Calculated properties

r²SCAN+rVV10 gives tetragonal NaLiCuAsS4 in I-4 a heat of formation of -0.71 eV per atom.